With rev-vdW-DF2//r2SCAN+rVV10, we obtain for the etch step (*O)SiF3 + HCl(g) → *OH + SiClF3(g) (HCl breaking the last Si-O back bond; once the site has reacted with 2 HF) on a-SiO2 with F at an areal density of 4.1 × 10¹⁴ cm⁻² (at the Si that starts bonded to F at 1.56, F at 1.57, F at 1.57 and O at 1.60 Å, whose 1.60 Å bond breaks, 1.45 nm² cell) (remark: r2SCAN+rVV10 missed its lab check on barriers; one patch of a glass that a learned potential made; one site of one small amorphous model; the surface is metastable, as it has a lower form) an activation barrier (from the adsorbed state) of 1.34 eV, a transition-state energy (relative to the separated reactants) of 1.13 eV, a reverse barrier (from the adsorbed products) of 1.00 eV and an overall barrier (largest rise from any state to a later one, desorption included) of 1.34 eV.